Computed values

[AM05] TiTa2HfSi2 (No. 26): atomic volume = 16 Å³/atom